Al2MgO4 (space group Fd-3m), spinel structure, in shear on (111) along [-1-12], other stresses relaxed
functional: HSE06 on r2SCAN geometries
remark: past the first instability in r2SCAN; on a coarse k-mesh that may miss the band edges
energy gap Eg at the strain of maximum r2SCAN stress: 6.18 eV

amorphous Ga-Zn oxide (Ga:Zn = 1:5), O atom (bonded to 2 Ga and 1 Zn; 2.77 Å from the defect) at interstitial H (charge +1; as a hydroxyl; nearest metals Zn at 2.6 Å, Zn at 2.6 Å, Zn at 2.7 Å, Zn at 3.1 Å and Ga at 3.4 Å)
functional: LAK on r2SCAN geometries
remark: such values missed their lab check; a learned potential made the glass; includes a lasting rearrangement of the glass
¹⁷O NMR quadrupolar coupling parameter C_Q: 4.64 MHz

α-quartz O2Si, defect pair of a germanium-for-silicon substitution and copper at an interstitial site, charge 0, spin 1/2, about C1 symmetry, nucleus: Si with 4 O at 1.61 to 1.62 Å, 2.78 Å from the atom with the most spin
functional: r2SCAN on HSE06 geometries
remark: this charge is never the stable one; the isotropic part lacks core polarization
²⁹Si isotropic hyperfine coupling constant: -3.88 MHz
²⁹Si anisotropic hyperfine parameter b (with A∥ = a + 2b): -1.81 MHz

Zn on Al's site near the interface of amorphous Al2O3 on amorphous InGa3Zn2O8, 1.5 Å into the amorphous Al2O3 from interface 1, at a site bonded to 4 O
functional: TASK
remark: one site in one model; shallow levels aren't counted
charge state stable throughout the band gap of amorphous InGa3Zn2O8: -1 e

AsNb (space group I41md), freestanding (100) thin film (t = 0.69 nm), 4 atomic layers, with 2.4 Cl atoms/nm² adsorbed in an ordered layer on the top face, 300 K, current along [001]
functional: PBEsol on rescaled r2SCAN geometries
remark: not checked against measurements; a slightly lower magnetic state may exist
ballistic conductance per unit width for a Fermi level shift of -0.2 eV: 0.872 G₀/nm
ballistic conductance per unit width for a Fermi level shift of -0.1 eV: 1.35 G₀/nm
ballistic conductance per unit width for a Fermi level shift of +0.1 eV: 1.77 G₀/nm
ballistic conductance per unit width for a Fermi level shift of +0.2 eV: 1.65 G₀/nm

H2O2 adsorbed on aminated monoclinic HfO2(001), with 3.8 bridging NH2 and 3.8 bridging OH per nm², coverage 0.95 per nm², intact
functional: r2SCAN+rVV10
remark: the surface is metastable, as it has a lower form
Bader net charge on the adsorbed molecule or its fragments: -0.05 e
adsorption-induced change in vacuum level, ΔE_vac: 0.11 eV

(110) surface of NiF2, reaction NiH* + F* + SiH4(g) → NiH2* + SiH3F(g) at a top Ni atom (originally bonded to 5 F), 1.20 nm² cell
functional: HSE06-D3(BJ)//r2SCAN+rVV10
remark: not checked against measurements
ΔE_rxn for the ligand-uptake step: 0.11 eV

SF6 on GaN(0001) with the top Ga atoms 75% OH- and 25% H2O-covered, coverage 0.95 per nm², intact
functional: ωB97M-V//r2SCAN+rVV10
remark: not checked against measurements; the slab has an unscreened polarization field; the surface is metastable, as it has a lower form
Ead (negative values indicate attraction to the surface): -0.22 eV

4H-CSi (space group P63mc), defect pair of a sulfur-for-carbon substitution and a vanadium-for-silicon substitution, 4H polytype, charge +3, on the C site with 4 Si at 1.89 Å and the Si site with 4 C at 1.88 to 1.89 Å
functional: DFT-r2SCAN
remark: such values missed their lab check
ΔEB(C 1s) relative to the perfect crystal (initial state, mean of 3 atoms 2.2 Å from the defect centre): 1.58 eV
ΔEB(Si 2p) relative to the perfect crystal (initial state, mean of 3 atoms 2.9 Å from the defect centre): 1.55 eV
mean C 1s BE shift vs. defect-free bulk in the initial-state approximation (4 atoms 3.4 Å from the defect centre, lower-valued of 2 groups at this distance): 1.15 eV
initial-state chemical shift of the carbon 1s binding energy, referenced to the perfect lattice, for the atom with the higher value of 2 distinct kinds lying 3.4 Å from the centre of the defect: 2.39 eV
ΔEB(Si 2p) relative to the perfect crystal (initial state, mean of 3 atoms 3.5 Å from the defect centre): 1.38 eV

metal-insulator-metal stack (amorphous Al2O3, Mo(110) electrodes, O excess of 6.2 atoms/nm²), Al atom (bonded to 3 O at 1.72 to 1.77 Å and 1 C at 1.89 Å; bonded to the added C; 2.8 Å into the amorphous Al2O3 from the electrode's outer plane) at C on O's site (0.9 Å outside the electrode's outer plane) in a stack
functional: PBEsol ΔSCF on r2SCAN geometries
remark: atoms' shifts narrowly missed their lab check; one small model of the interface; the stack has a lower, rebuilt form; includes a wider rearrangement of the stack; atoms move off their sites; the frozen core made Al's shifts 12% off in test molecules
change in the same atom's Al 2p binding energy on introducing the defect: -0.97 eV
Al 2p initial-state shift referenced to the same atom without the defect: -0.99 eV
final-state relaxation contribution to the Al 2p BE shift vs. the same atom with no defect: 0.02 eV

pristine W(110), adsorbed product of the step Cu(acac)2 → Cu(acac)* + acac*, coverage 0.88 per nm²
functional: r2SCAN on r2SCAN+rVV10 geometries
remark: the product may have lower forms
WF after adsorption: 3.79 eV

amorphous In-Ga oxide (In:Ga = 1:5), Ga atom (bonded to 4 O at 1.79 to 1.91 Å) (the higher in coupling of 2 such), defect-free, quenched sample 4
functional: LAK on r2SCAN geometries
remark: such values missed their lab check; a learned potential made the glass
NQCC C_Q for Ga-71: 28.0 MHz

Si3H8 on EtCp-precovered (1.9 nm⁻²) Ni/Si-terminated NiSi(111), 1.54 nm² cell
functional: r2SCAN+rVV10//rev-vdW-DF2
remark: the same calculation in rev-vdW-DF2 missed its lab check on clean surfaces
adsorption energy, with more negative values meaning stronger binding: -0.79 eV

Mg-substituted cubic BN (F-43m) ([Mg] = 2.7×10²¹ cm⁻³, 3.12% of B sites), periodic array of neutral dopants, at the undoped r2SCAN lattice, no spin-orbit coupling
functional: DFT-r2SCAN
remark: not checked against measurements; its carriers are neither clearly free nor bound
supercell magnetic moment per dopant atom: 0.93 μ_B
Mg magnetic moment: 0.03 μ_B
magnetic moment on the atoms neighboring Mg: 0.35 μ_B

amorphous In-Ga oxide (In:Ga = 2:1), H atom (neighbours Ga at 1.77 Å (which has 4 O), In at 1.88 Å (5 O); nearest O at 2.21 and 2.34 Å) at interstitial H (charge -1; as H on metal; nearest metals Ga at 1.8 Å, In at 1.9 Å, Ga at 2.5 Å, Ga at 2.9 Å and Ga at 3.1 Å)
functional: HSE06 on r2SCAN geometries
remark: such values missed their lab check, which had only other elements; a learned potential made the glass; usually not the lowest form at this charge; the sign means little, as η is near 1
²H quadrupolar coupling constant (C_Q): 0.039 MHz
quadrupolar asymmetry parameter ηQ: 0.99

the reaction Al(C2H5)(EtCp)* → Al(C2H5)* + (EtCp)* on Al/Ru-terminated RuAl(110)
functional: RPBE//rev-vdW-DF2
remark: an adsorbate's ring lies on the surface, and has nearly left its metal
activation energy from the adsorbed reactant: 0.20 eV

La/H co-substituted tetragonal HfO2 of space group P42/nmc, with La on 3.12% of cation sites and H on 1.56% of anion sites, stress-free, one quasi-random Hf31LaO63H cell
functional: r2SCAN+rVV10
effective coordination number of lanthanum: 7.8
mean bond length around La: 2.408 Å
effective coordination number of hafnium: 6.5
mean bond length around Hf: 2.130 Å
effective coordination number of oxygen: 3.2
mean bond length around O: 2.136 Å

Al7N8Sc (space group Cm), arsenic-for-aluminum substitution, an ordered alloy, on the 2a site with 4 N neighbours at a mean 1.91 Å
functional: DFT-HSE06
remark: a charge may not be stable; the host's gap may be too narrow
E_CBM - E(4-/2-): 0.16 eV

hydroxylated α-Al2O3(0001) with 15.3 bridging OH per nm², reaction O-H* + O-Sn(OH)3* → (O)2Sn(OH)2* + H2O (condensation; following O-H* + SnCl4 → O-SnCl3* + HCl and then O-SnCl3* + H2O → O-SnCl2(OH)* + HCl and then O-SnCl2(OH)* + H2O → O-SnCl(OH)2* + HCl and then O-SnCl(OH)2* + H2O → O-Sn(OH)3* + HCl; the grafted Sn is bonded to one O and two OH of the surface), 1.37 nm² cell
functional: r2SCAN+rVV10
remark: not checked against measurements
E(separated products) − E(initial state): 1.56 eV
ΔEr (to separated products, best site found): 1.15 eV
energy of reaction to the adsorbed products, without desorption: 0.41 eV
E_des of the gas-phase product: 1.15 eV

NF3 on the (101) face of fluorinated anatase TiO2 with 5.2 terminal F and 5.2 bridging F per nm², coverage 0.86 per nm², intact
functional: rev-vdW-DF2//r2SCAN+rVV10
remark: not checked against measurements
Ead (negative values indicate attraction to the surface): -0.14 eV

amorphous oxide of In and Zn in the atomic ratio 2:1, O atom (bonded to 3 In and 1 Zn; 2.79 Å from the defect) at an O vacancy (charge +2; the missing O was bonded to 2 In and 2 Zn; nearest metals Zn at 2.0 Å, In at 2.2 Å, Zn at 2.3 Å, In at 2.4 Å and In at 3.6 Å)
functional: HSE06 on r2SCAN geometries
remark: such values missed their lab check; a learned potential made the glass; includes a lasting rearrangement of the glass
¹⁷O NMR quadrupolar coupling parameter C_Q: 1.53 MHz

thermal ALD of Pt on Pt(111) from Pt(CH2CHCH2)2, then O2, then CH3OH, doses: 10 Pa for 2 s then 100 Pa for 10 s then 100 Pa for 10 s, with 5 s purges
functional: a mean-field microkinetic model on r2SCAN+rVV10//rev-vdW-DF2 (worse than guessing on published processes)
remark: this model missed its lab check; depends on steps whose barriers are unknown; the precursor already loosens a ligand as it lands; the model has no sink for the precursor's carbon, so any that stays limits growth; near this end, growth that counts as self-limited may still rise with the dose
minimum temperature of the ALD window, scanned from 50 to 400 °C: 325 °C

bare Ru(0001) surface, band of the up-and-down vibration of H bonded to three Ru (one mode per cell) at the reacting site after the step N2H4 → NHNH2* + H* (N2H4 dissociates at a bond to H), 1.0 nm² cell
functional: rev-vdW-DF2
remark: not checked against measurements; the product may have lower forms
infrared intensity per cell for polarization perpendicular to the surface: 0.2 km/mol

an O vacancy near the interface of amorphous Al2O3 on bixbyite In2O3(001), 5.1 Å into the amorphous Al2O3 from interface 2, at a site bonded to 3 Al
functional: HISS
remark: one site in one model; shallow levels aren't counted; a nearby site is lower; a lower state of another sort isn't counted; the defect moves or rebonds away from this site; a lower structure may be missing
equilibrium charge state at any Fermi energy within the band gap of bixbyite-phase In2O3: 2 e